Calculated properties

surface-bound Al(CH₃)F₂ on aluminum-terminated Ni₂Al₃(101̄1) was studied in rev-vdW-DF2 (remark: this method missed its lab check on binding energies), where its harmonic free energy of adsorption at 10 Pa (200 °C) equals -0.99 eV, its harmonic free energy of adsorption at 10 Pa (300 °C) equals -0.72 eV and its harmonic free energy of adsorption at 10 Pa (400 °C) equals -0.46 eV.
IrO₂_ads on iridium (100) was studied in optB88-vdW//rev-vdW-DF2 (remark: the same calculation in rev-vdW-DF2 missed its lab check on binding energies), where its harmonic free energy of adsorption at 10 Pa (200 °C) equals -3.48 eV, its harmonic free energy of adsorption at 10 Pa (300 °C) equals -3.20 eV and its harmonic free energy of adsorption at 10 Pa (400 °C) equals -2.92 eV.
chd adsorbed on Rh(100) (chd: 1,3-cyclohexadiene) was studied in RPBE//rev-vdW-DF2 (remark: the same calculation in rev-vdW-DF2 missed its lab check on binding energies), where its harmonic free energy of adsorption at 10 Pa (200 °C) equals 0.32 eV, its harmonic free energy of adsorption at 10 Pa (300 °C) equals 0.60 eV and its harmonic free energy of adsorption at 10 Pa (400 °C) equals 0.88 eV.
Al(CH3CH(CH2)CH3)2(acac) adsorbed on Al/Cu-terminated η2-CuAl(001) (axes b < c < a) (acac: acetylacetonate) was studied in rev-vdW-DF2 (remark: this method missed its lab check on binding energies), where its harmonic free energy of adsorption at 10 Pa (200 °C) equals -0.81 eV, its harmonic free energy of adsorption at 10 Pa (300 °C) equals -0.46 eV and its harmonic free energy of adsorption at 10 Pa (400 °C) equals -0.12 eV.